DFT results

Crystal, Symmetry, Method, Density [g/cm³], Energy above competing phases [meV/atom], Cohesive energy [eV/atom]
ZnPt3O7, No. 148, r²SCAN, 9.60, 44, 4.26
Bi5Ru2O12, C2/m, r²SCAN, 8.73, 22, 4.29